Computed values

YAl3N4 (space group No. 8), rhodium substitutional on aluminum (RhAl), chemically ordered alloy, 2a site, 4 N neighbors, mean bond length 1.95 Å / r2SCAN / nearest-neighbor Rh-N distance (charge state +2) 1.81 Å / Rh off-site displacement, q = +2 0.57 Å / nearest-neighbor Rh-N distance (charge state +1) 1.91 Å / Rh off-site displacement, q = +1 0.12 Å